{"compound": "Sr-site-substituted SrTiO3 in the perovskite structure (3 Ba per 4 f.u.)", "system": "lowest arrangement found, (110) film at -2% biaxial strain, space group Pmm2, pseudocubic axes a ≤ b, single domain at 0 K and fixed strain", "method": "DFT (PBEsol)", "remark": "the same calculation in r2SCAN+rVV10 missed its lab check; for one orientation of the dopants; the cell is polar, so this may be a frozen ferroelectric's response; omits the quantum motion that keeps real SrTiO3 non-polar", "mean static permittivity": 93.3, "static permittivity normal to the film": 51.9, "static permittivity along a": 59.3, "static permittivity along b": 59.3, "static permittivity along c": 161}
{"compound": "HfO2:Al (6.25 cat%) in the monoclinic P21/c phase with compensating V_O on 1.56% of sites", "system": "clamped to the polar phase's (111) plane at +2% biaxial strain, in its own lowest orientation, one quasi-random Hf30Al2O63 cell", "method": "DFT (LDA)", "remark": "not checked against measurements", "mean static permittivity (at fixed strain)": 18.6, "static permittivity normal to the film (at fixed strain, with its long axis at about 55° to the film's normal, its twofold axis at about 55° to the film's normal and the normal within its obtuse angle)": 18.5, "mean optical permittivity": 5.03, "lowest principal static permittivity (at fixed strain)": 15.6, "middle principal static permittivity (at fixed strain)": 19.1, "highest principal static permittivity (at fixed strain)": 21.0}
{"compound": "HfO2:Ca (6.25 cat%) in the monoclinic P21/c phase with compensating V_O on 3.12% of sites", "system": "clamped to the polar phase's (001) plane at +2% biaxial strain, in its own lowest orientation, one quasi-random Hf30Ca2O62 cell", "method": "DFT (PBEsol)", "remark": "not checked against measurements", "mean static permittivity (at fixed strain)": 17.8, "static permittivity normal to the film (at fixed strain, with its long axis in the film's plane and its twofold axis in the film's plane)": 19.9, "mean optical permittivity": 4.80, "lowest principal static permittivity (at fixed strain)": 15.4, "middle principal static permittivity (at fixed strain)": 18.1, "highest principal static permittivity (at fixed strain)": 19.9}
{"compound": "HfO2:Sr (6.25 cat%) in the monoclinic P21/c phase with compensating V_O on 3.12% of sites", "system": "stress-free, one quasi-random Hf30Sr2O62 cell", "method": "DFT (r2SCAN)", "mean static permittivity (at fixed strain)": 18.1, "lowest principal static permittivity (at fixed strain)": 15.5, "middle principal static permittivity (at fixed strain)": 19.0, "highest principal static permittivity (at fixed strain)": 19.6}